First-principles data

Calculations on a Te-for-I substitution in HfBr2I2 (space group P-1, #2) (1 out of 12) with r2SCAN+D3(BJ)-ATM yield a net magnetic moment of the simulation cell (spin only) of 1 μB and a largest local spin magnetic moment μ_spin of 0.537 μB. Calculations on the (1 0 0) Si2CGe surface (space group C2, #5) (17.2 Å thick film) with rMS-RPBEl yield an ionization potential (IP) of 4.92 eV. With PET-OMAD-S (machine-learned potential), we obtain for ordered CdPtSi0.5Ge0.5 (space group Pmc21, #26) (remark: doubtful: it relaxed to a cell whose proportions differ from the given one's by over 8%) a compression modulus of 126 GPa. Calculations on a Hg-for-Au substitution in La3Au3Sb4 (space group I-43d, #220) (1 out of 12) with SevenNet-0 (machine-learned potential) yield a substitutional energy of 0.89 eV.